Simulation summary

r²SCAN predicts that tetragonal Rh2EuGe2 (I4/mmm) has a plasma frequency of 3.81 eV, a rms Fermi velocity of 4.67 ×10⁵ m/s, a resistivity times mean free path of 17.2 ×10⁻¹⁶ Ω m², a lowest plasma frequency of 3.30 eV, a highest plasma frequency of 4.67 eV and a resistivity times mean free path along best axis of 12.5 ×10⁻¹⁶ Ω m².

r2SCAN+rVV10 shifted to the HSE06 gap predicts that orthorhombic SnMgAsP (I212121) has a refractive index at long wavelengths of 2.97, an electronic permittivity of 8.80, a refractive index at 589 nm of 3.51, a birefringence at long wavelengths of 0.046, a birefringence at 589 nm of 0.070 and an onset of direct absorption at 1 per μm of 1.80 eV.

r2SCAN shifted to the HSE06 gap with spin–orbit coupling predicts that trigonal Mg2AtBr3 (P-3m1) has an onset of direct absorption at 1 per μm of 4.06 eV, a calculated onset above band gap of 0.15 eV, an onset of direct absorption at 10 per μm of 5.00 eV, a direct absorption at 589 nm of 0.00 per μm and an efficiency of an ideal solar cell 0.5 μm thick by direct absorption of 0.0 %.

r²SCAN predicts that monoclinic Tc2MnCsO8 (C2/m) has a nearest neighbours (Tc–O) of 1.72 Å, a nearest neighbours (Mn–O) of 2.03 Å and a nearest neighbours (Cs–O) of 3.17 Å.